Computed values

Calculations on W substituting for Fe (4-fold site) in Fe3O4 (Fd-3m) (1 in 12) with PBEsol yield a substitution energy of 1.13 eV.
With r²SCAN, we obtain for the point defect S_P (site 3 of 3) in B5P3AsSb (R3m) (1 in every 12 substituted) a calculated gap between filled and empty levels of 0.000 eV.
With HSE12s, we obtain for the point defect P_N in antiperovskite PdCu3N (1 in every 7 substituted) (remark: doubtful: the k-points may have missed a band edge, or a crossing of bands) a density of states within about 0.4 eV of the Fermi level of 0.056 states/eV per atom.
Calculations on SrCaMgAsSb(100) (Cmc2_1) (9.0 Å slab) with HISS yield a calculated band gap of 1.32 eV.
With LDA, we obtain for a (100) surface slab of BaAg3In (t ≈ 8 Å, outermost Ag atoms replaced with Au) a work function of 3.88 eV.
With DD-r2SCANH, we obtain for MgSc2GeO6 (R3) a calculated widest gap near the Fermi level of 7.481 eV and a calculated gap between filled and empty levels of 7.481 eV.
Calculations on Sr substituting for Na in NaHf2N3 (P-3m1) (1 in 4) with HSE06 yield a calculated widest gap near the Fermi level of 2.171 eV and a calculated gap between filled and empty levels of 0.000 eV.
Calculations on VW8Mo4(10-11) (R-3m) (7.6 Å slab) with GAM yield a work function of 4.09 eV.
With PET-OMat-S (machine-learned potential), we obtain for Mg2Ag3PdZn2 (Fmmm) a volume of 16.7 Å³/atom.
Calculations on Zr4SeS3 (I4mm) with r²SCAN yield a volume of 18.7 Å³/atom.
Calculations on the (101) surface of TaNb4Ga3 (I4/mcm) (4.5 Å film) with r²SCAN yield a surface energy of 2.13 J/m2.
Calculations on the point defect Se_Te in AgAlSTe (I2_12_12_1) (1 in every 8 substituted) with HSE06 yield a calculated widest gap near the Fermi level of 1.951 eV and a calculated gap between filled and empty levels of 1.951 eV.